First-principles data

SrNiS₃ in P6₃/mmc
functional: PET-MAD-S 1.6 (machine-learned potential)
remark: without LO-TO splitting
highest phonon wavenumber at q = 0 (without LO–TO splitting): 377 cm⁻¹

Ti4FeCu3 in P4/mmm
functional: SevenNet-0 (machine-learned potential)
remark: doubtful: it relaxed to a cell whose proportions differ from the given one's by over 8%; without LO-TO splitting
highest phonon wavenumber at q = 0 (without LO–TO splitting): 222 cm⁻¹